Computed values

## bare ruthenium (0001) substrate, band of the rock of CH3 bonded to Al (2 modes per cell) at the reacting site before the step AlMe2* → AlMe* + Me* (earlier: AlMe3 monomer dissociates at its bond to Me), cell covering 1.0 square nanometres
rev-vdW-DF2 results
remark: not checked against measurements; one Me had left the Al atom beforehand, which the equation doesn't show; other bonds also changed, which the equation doesn't show
infrared intensity (per cell, field normal to the surface): 0.0 km/mol

## OH-terminated amorphous InGaZnO4 (6.9 OH nm⁻²), band of the bend of OH bonded to Ga and In (mixed with the bend of OH bonded to two Zn; the 3rd highest in wavenumber of 3 such; 2 modes per cell) at the reacting site before the step O-H* + O-SiH2(NEt2)* → (O)2SiH2* + HNEt2 (earlier: SiH2(NEt2)2 binds at O-H and loses NEt2 as HNEt2), cell covering 1.2 square nanometres
DFT-PBEsol results
remark: not checked against measurements; one small patch, and a learned potential made the glass
infrared intensity (per cell, field normal to the surface): 14 km/mol

## α-cristobalite SiO2(101) with 4.9 single silanols per nm², band of the Si-O stretch of O bonded to Si and Zn (mixed with the Zn-O stretch of O bonded to Si and Zn; one mode per cell) at the reacting site before the step Zn-O-H* + HfCl4 → Zn-O-HfCl3* + HCl (earlier: ZnMe2 binds at O-H and loses Me as CH4, then H2O replaces the grafted group's Me with OH, releasing CH4), 1.6 nm² cell
r²SCAN+rVV10 results
remark: not checked against measurements
infrared intensity (per cell, field normal to the surface): 170 km/mol

## bare Si(100), with buckled dimers (p(2×2)), band of the scissor of CH2 bonded to C and N (mixed with the antisymmetric deformation of CH3 bonded to C; antisymmetric deformation of CH3 bonded to N; 2 modes per cell) at the reacting site after the step Hf(NEtMe)4 → Hf(NEtMe)3* + NEtMe*, 1.2 nm² cell
r²SCAN+rVV10 results
remark: not checked against measurements; the product may have lower forms
infrared intensity (per cell, field normal to the surface): 0.5 km/mol

## β-Si3N4(10-10) with NH2 and NH coverages of 4.5 and 4.5 nm⁻², band of the antisymmetric Si-N stretch of NH bonded to two Si (one mode per cell) at the reacting site after the step N-H* + SiMe3(NMe2) → N-SiMe3* + HNMe2, cell covering 1.3 square nanometres
rev-vdW-DF2 results
remark: not checked against measurements; the product may have lower forms
infrared intensity (per cell, field normal to the surface): 150 km/mol

## bare molybdenum (110) substrate, band of the rock of CH3 bonded to Mo and Si (mixed with the rock of CH3 bonded to Si; the highest in wavenumber of 3 such; one mode per cell) at the reacting site after the step SiHMe3 → SiMe3* + H*, cell covering 1.1 square nanometres
rev-vdW-DF2 results
remark: not checked against measurements; the product may have lower forms
infrared intensity (per cell, field normal to the surface): 29 km/mol

## hydroxylated m-HfO2(-111) with 2.3 terminal and 2.3 bridging OH groups per nm², band of the bend of OH bonded to two Hf (the highest in wavenumber of 3 such; one mode per cell) at the reacting site after the step O-H* + Si2Cl6 → O-Si(SiCl3)Cl2* + HCl (SiCl3 = trichlorosilyl), cell covering 1.3 square nanometres
rev-vdW-DF2 results
remark: not checked against measurements; the product may have lower forms
infrared intensity (per cell, field normal to the surface): 2.5 km/mol